Simulation summary

compound, system, functional, remark, "S 2p3/2 BE (vs. E_vac of the adsorbate-free surface, one-point calibration to experiment) [eV]"
"hydroxylated wurtzite ZnO(0001), with 5.6 bridging OH per nm²", "S atom (in SH; bonded to H, and to Zn of the surface) of the adsorbed product of the step OH* + H2S → SH* + H2O, coverage 0.92 per nm²", r2SCAN ΔSCF on r2SCAN+rVV10 geometries, "its lab check passed, but had no case like this; the slab has an unscreened polarization field; the slab's own field lowers the top's lines by roughly 0.2 eV against the substrate's; the product may have lower forms", 164.90